Al3Ir in P63/mmc, free-standing 1.35 nm diameter [2-1-10] nanowire, 40 atoms per repeat, as Al30Ir10, 300 K, current along the wire, by projection on atomic spheres by r2SCAN -> ballistic conductance fraction at undercoordinated sites 68.0 %
hexagonal molybdenum monophosphide (MoP) in P-6m2, hexagonal, self-supporting film (orientation (0001), thickness 3.02 nm), thickness 19 atomic layers, two Mo-terminated surfaces, plus an ordered top-side N adlayer, areal density 5.5 at./nm², T = 300 K, I ∥ [11-20], resolved by atomic-sphere weights by r2SCAN -> layer-resolved ballistic conductance fraction (layer 6 from the top, P plane) 0.4 %, layer-resolved ballistic conductance fraction (layer 7 from the top, Mo plane) 9.1 %, layer-resolved ballistic conductance fraction (layer 8 from the top, P plane) 0.5 %, layer-resolved ballistic conductance fraction (layer 9 from the top, Mo plane) 8.9 %, layer-resolved ballistic conductance fraction (layer 10 from the top, P plane) 0.5 %, layer-resolved ballistic conductance fraction (layer 11 from the top, Mo plane) 8.5 %